Computed values

## NaCaAs [#189]
r²SCAN results
density: 3.15 g/cm³
energy above competing phases: 19 meV/atom
cohesive energy: 3.04 eV/atom